amorphous SiO2 with 4.1 OH per nm², C atom (in C9H24HfN3; bonded to 3 H and N; one of 3 alike) of the adsorbed product of the step O-H* + Hf(NEtMe)4 → O-Hf(NEtMe)3* + HNEtMe, coverage 0.69 per nm² by r2SCAN+rVV10 (remark: one small patch, and a learned potential made the glass; the surface is metastable, as it has a lower form; the product may have lower forms) => shortest C–H bond 1.09 Å, max. C-H bond distance 1.10 Å, d(C–N) 1.45 Å, height along the surface normal, measured from the adsorbate-free slab's topmost heavy atom 4.1 Å